DFT results

Compound  Symmetry  Case  Theory  Lattice constant a [Å]  Lattice constant b [Å]  Lattice constant c [Å]  Density [g/cm³]  Mean distance to the nearest neighbour [Å]  Shortest distance from W to its first shell of neighbours [Å]
WMo3  Cmmm  -4.5% uniaxial strain along [010]  DFT-PBEsol  3.184  4.237  9.027  12.86  2.650  2.650